Calculated properties

* low-density amorphous InGaZnO₄ (5.53 g/cm³), Zn atom (neighbours O at 1.82, 1.93 and 2.02 Å; nearest metal Zn at 2.54 Å; 3.91 Å from the defect) at an O vacancy holding one H (charge 0; as H on metal; the missing O was bonded to 3 In and 1 Ga; nearest metals Ga at 1.9 Å, In at 2.6 Å, In at 2.6 Å, In at 3.2 Å and Ga at 3.2 Å): r2SCAN (remark: not checked against measurements; a learned potential made the glass; the isotropic part lacks core polarization; this form is never the stable one in HSE06) a_iso(⁶⁷Zn) 114 MHz, smallest-magnitude ⁶⁷Zn A-tensor principal component 100 MHz, ⁶⁷Zn hyperfine principal value (intermediate in magnitude) 104 MHz, principal value of A(⁶⁷Zn) with the largest magnitude 138 MHz